Simulation summary

W (110), bare, HfCl4 adsorbed on a full inhibitor layer of butyl(dimethylamino)dimethylsilane (bound by SiMe2(nBu)(NMe2) → SiC8H20N* + ½ H2; 2.0 per nm²), 1.48 nm² supercell, gas pressure 10 Pa
functional: transition-state theory on r2SCAN+rVV10
remark: not checked against measurements; with estimated vibrations
log10 θeq of the intact molecule at 250 °C, neglecting reactions: -9.4

gaseous ZnMe(nPr), name: methyl(propyl)zinc
functional: binary-encounter-Bethe (BEB) theory on Hartree-Fock orbitals with an ωB97M-V threshold
remark: not checked against measurements
maximum total ionisation cross section by electron impact: 14.2 Å²
electron energy at the ionization cross section maximum: 76 eV

conversion of the ring species cyclo[CCCH₂CH₂CCHCH₂CH₂]* to cyclo[CCCH₂CH₂CCCH₂CH₂]* with release of H* onto Ir(211)
functional: rev-vdW-DF2
remark: not checked against measurements
ΔEr (each adsorbed species calculated separately): 0.10 eV

bare (-111) surface of monoclinic HfO₂, S atom (bonded to 2 H, and to Hf of the surface; donating an H bond to O) of intact adsorbed H2S, at a coverage of 0.76/nm²
functional: r2SCAN+rVV10
remark: at best metastable, as a reacted form is lower
shortest S–H bond length: 1.35 Å
longest S–H bond length: 1.39 Å
sulfur–hafnium bond distance to the surface: 2.80 Å
H-to-acceptor separation in the H bond donated to oxygen: 1.79 Å
height h above the top non-H atom of the adsorbate-free slab: 1.6 Å

amorphous Al₂O₃ with 7.2 OH per 100 Å² of surface, bis(ethylbenzene)molybdenum adsorbed on a full inhibitor layer of ethanol (bound by EtOH + OH* → C2H5O* + H2O; 5.4 per nm²), less one molecule per cell,, surface cell area 1.11 nm²
functional: transition-state theory on optB88-vdW//r2SCAN+rVV10
remark: not checked against measurements; crowded by its periodic images; one patch of a glass that a learned potential made; the slab has a lower form; with estimated vibrations
Arrhenius Ea for molecular desorption at 250 °C: 1.17 eV
log10 of the molecular desorption rate constant in s⁻¹ at 150 °C: 4.5
log10 of the molecular desorption rate constant in s⁻¹ at 250 °C: 7.2
log10 of the molecular desorption rate constant in s⁻¹ at 350 °C: 9.0

reaction NbCl5(g) + 11/2 SiHCl3(g) + H2(g) → NbSi2(s) + 7/2 SiCl4(g) + 15/2 HCl(g)
functional: optB88-vdW//rev-vdW-DF2
remark: this method missed its lab check, putting depositions too far uphill
ΔE_elec of reaction: 4.58 eV
reaction free energy at 200 °C with each gas at 1 bar: 2.66 eV
reaction free energy at 300 °C with each gas at 1 bar: 2.28 eV
reaction free energy at 400 °C with each gas at 1 bar: 1.91 eV

amorphous indium gallium zinc oxide with an atomic ratio of In:Ga:Zn = 3:2:1, O atom (bonded to 1 In and 2 Ga; 3.27 Å from the defect) at an O vacancy holding one H (charge -1; as H on metal; the missing O was bonded to 2 In, 1 Ga and 1 Zn; nearest metals Ga at 2.1 Å, In at 2.1 Å, Zn at 2.4 Å, In at 2.5 Å and In at 3.6 Å)
functional: LAK on r2SCAN geometries
remark: such values missed their lab check; a learned potential made the glass; metals trap two of the electrons, and in HSE06 such forms are almost never as stable as charge +1; includes a lasting rearrangement of the glass
C_Q (e²qQ/h) of ¹⁷O: 3.82 MHz

gas-phase reaction WO2I2 + H2 → WO2HI + HI
functional: ωB97M-V//PBE0-D3(BJ)
remark: not checked against measurements
ΔH^‡ at 298 K for one step, referenced to isolated reactants: 145.7 kJ mol⁻¹
single-step Gibbs energy of the transition state relative to separated reactants at 298 K and 1 bar: 179 kJ mol⁻¹
single-step Gibbs energy of the transition state relative to separated reactants at 500 K and 1 bar: 203 kJ mol⁻¹
single-step Gibbs energy of the transition state relative to separated reactants at 700 K and 1 bar: 228 kJ mol⁻¹

gas-phase reaction ZrF4(NCMe) → ZrF4 + MeCN, NCMe: acetonitrile
functional: r2SCAN-D4//PBE0-D3(BJ)
remark: not checked against measurements
reaction enthalpy for bond cleavage at 298 K: 70.4 kJ mol⁻¹

α-gallium nitride, Ga-vacancy-assisted migration of Ga-site Fe, path: the lowest for long-range travel within one plane, charge -3
functional: PBEsol
remark: a rival form or path lies close; the supercell may bias an open shell's anisotropy; not checked against measurements
biaxial strain sensitivity of the activation energy for migration, (001) plane, tension positive: 108 meV/%
smallest signed change in migration barrier per unit tensile strain over all orientations, uniaxial stress along [100]: -2 meV/%
max. dE_m/dε over orientations (uniaxial stress ∥ [100], tensile ε > 0): 113 meV/%

the aqueous half-reaction [Cu(NH2OH)(H2O)5]²⁺ + e⁻ ⇌ [Cu(NH2OH)(H2O)3]⁺ + 2 H2O, ligand, in any protonation state: hydroxylamine
functional: r2SCAN-D4/SMD//B3LYP-D4 with no outer waters and a literature proton hydration energy
remark: the same calculation in ωB97M-V/SMD missed its lab check; the method's mean absolute error on like measurements is 0.26 V
standard electrode potential vs SHE: 0.33 V

low-cristobalite SiO₂(101) with surface fluorine at an areal density of 4.9 nm⁻², surface F atom (bonded to Si, and to Zr of the adsorbate; level with the adsorbate-free surface's top heavy atom) beside intact adsorbed ZrCl4, at a coverage of 0.61/nm²
functional: HSE06 ΔSCF on r2SCAN+rVV10 geometries
remark: its lab check passed, but had no case like this
F 1s core-level binding energy (CLBE, from the surface's pre-adsorption vacuum level, aligned to one measured peak): 693.68 eV

amorphous indium gallium zinc oxide with an atomic ratio of In:Ga:Zn = 4:2:3, In atom (bonded to 6 O; to 5 O without the defect; 3.41 Å from the defect) at an O vacancy (charge 0; the missing O was bonded to 1 In, 1 Ga and 1 Zn; nearest metals Ga at 1.5 Å, Zn at 1.6 Å, In at 2.1 Å, In at 3.2 Å and In at 3.4 Å)
functional: r2SCAN
remark: such values missed their lab check, which had only other elements; a learned potential made the glass
¹¹⁵In quadrupolar coupling constant C_Q: 235 MHz
ηQ: 0.63

ZnO:Mg (16.7 cat%), layered hexagonal structure with the layers fixed flat, lattice-matched in plane to wurtzite (0001), biaxially strained by +1%, one SQS supercell (Zn₄₀Mg₈O₄₈)
functional: HSE06 on r2SCAN+rVV10 geometries
remark: not checked against measurements
energy above the wurtzite film: 210.1 meV per formula unit

isolated neutral Ne–Se atom pair, lowest state found, E(AB) − E(A) − E(B)
functional: scalar-relativistic Hartree-Fock
remark: not checked against measurements
interatomic potential energy U(r) at r = 1 Å: 52.75 eV
interatomic potential energy U(r) at r = 1.1 Å: 32.98 eV
interatomic potential energy U(r) at r = 1.2 Å: 21.27 eV
interatomic potential energy U(r) at r = 1.3 Å: 14.19 eV
interatomic potential energy U(r) at r = 1.4 Å: 9.832 eV
interatomic potential energy U(r) at r = 1.5 Å: 7.100 eV

a free-standing (001) film of 6 cation layers cut from polar orthorhombic (Pca21) ZrO2, polar axis c, 1×2 cell, with 1 × (F⁻ added on the positive face and O replaced by F on the negative face) per 53 Å² cell
functional: r2SCAN+rVV10
remark: not checked against measurements
(d_1,2 − d_bulk)/d_bulk for cation planes numbered from the +P face: -2.4 %
(d_2,3 − d_bulk)/d_bulk for cation planes numbered from the +P face: 1.8 %
(d_3,4 − d_bulk)/d_bulk for cation planes numbered from the +P face: 0.3 %
(d_4,5 − d_bulk)/d_bulk for cation planes numbered from the +P face: 1.8 %
(d_5,6 − d_bulk)/d_bulk for cation planes numbered from the +P face: 0.5 %

a-Si₃N₄ slab terminated by NH₂ (4.3 nm⁻²) and NH (4.3 nm⁻²), reaction [C5H7O2]* + Mo(NtBu)2(NMe2)2 → NMe2* + [C5H7O2]Mo(NtBu)2(NMe2) (Mo(NtBu)2(NMe2)2 = bis(tert-butylimido)bis(dimethylamido)molybdenum) at a full inhibitor layer of acetylacetone (enol) (bound by Hacac + NH2* → C5H7O2* + NH3; 3.4 per nm²), 1.16 nm² supercell, gas pressure 10 Pa
functional: transition-state theory on ωB97M-V//r2SCAN+rVV10
remark: not checked against measurements; from a constrained structure, not a true saddle; its edge-sharing tetrahedra may be unusually reactive; one patch of a glass that a learned potential made; the slab has a lower form; with estimated vibrations
log10 of the reactive sticking probability at 250 °C: -53.3

Sn(NMe2)4 adsorbed on hydroxylated bixbyite Y2O3(111), with 3.1 bridging OH per nm², undissociated, 0.52 molecules/nm²
functional: r2SCAN+rVV10
E_def,surf: 0.64 eV
distortion energy of the adsorbate, E_dist,ads: 1.45 eV
adsorbate-surface interaction energy relative to the deformed fragments: -4.36 eV
nonlocal vdW term of the adsorption energy: -0.91 eV

gaseous GeCl(NH2)3, name: triaminochlorogermane
functional: binary-encounter-Bethe (BEB) theory on Hartree-Fock orbitals with an ωB97M-V threshold
remark: not checked against measurements
electron collisional ionisation rate coefficient in a Maxwellian plasma with kT_e = 2 eV: 2.5e-16 m³/s
electron collisional ionisation rate coefficient in a Maxwellian plasma with kT_e = 3 eV: 2.3e-15 m³/s
electron collisional ionisation rate coefficient in a Maxwellian plasma with kT_e = 5 eV: 1.6e-14 m³/s
electron collisional ionisation rate coefficient in a Maxwellian plasma with kT_e = 10 eV: 8.7e-14 m³/s

pristine C54-TiSi₂(001), reaction BuPO3H2 → O2P(OH)Bu* + H* (by O-H scission; BuPO3H2 = butylphosphonic acid), 1.57 nm² supercell, gas pressure 10 Pa
functional: transition-state theory on rev-vdW-DF2//r2SCAN+rVV10
remark: this method missed its lab check on sticking probabilities; the slab has a lower form
Arrhenius activation energy for reaction from the adsorbed state (250 °C): 0.42 eV
log10 of the rate constant from the adsorbed state in s⁻¹ at 250 °C: 9.6
log10 of the reactive sticking probability at 250 °C: 0.0

gas-phase dissociative electron attachment e⁻ + SiF2(NHMe) → SiF2⁻ + NHMe
functional: CCSD(T)//ωB97X-D3(BJ)
remark: not checked against measurements
thermodynamic threshold (T = 0 K): 2.02 eV

SiIN(C(CH₃)(NCH₃))(CH₃) fragment on Co–Si-terminated CoSi (100)
functional: optB88-vdW//rev-vdW-DF2
remark: the same calculation in rev-vdW-DF2 missed its lab check; an adsorbate has partly split; close to its periodic image, so may depend on the cell's size
formation energy with gas-phase CH₄, NH₃, SiH₄, HI and H₂ molecules as reference: 0.86 eV

indium zinc oxide (amorphous, 1 In per 5 Zn), Zn atom (bonded to 4 O; 3.72 Å from the defect) at an O vacancy holding one H (charge +1; as H on metal; the missing O was bonded to 4 Zn; nearest metals Zn at 1.9 Å, Zn at 2.0 Å, Zn at 2.0 Å, Zn at 2.8 Å and Zn at 3.1 Å)
functional: LAK on r2SCAN geometries
remark: such values missed their lab check; a learned potential made the glass
⁶⁷Zn quadrupole coupling constant (C_Q): 35.0 MHz

the 180° domain wall on (11-20) in wurtzite Al0.583Mg0.208Zr0.208N, the armchair inversion boundary, one random arrangement of 240 sites
functional: r2SCAN on r2SCAN+rVV10 geometries
remark: not checked against measurements
wall energy: 213 mJ/m²
mean Eb for domain wall motion by one step, wall kept flat: 156 mJ/m²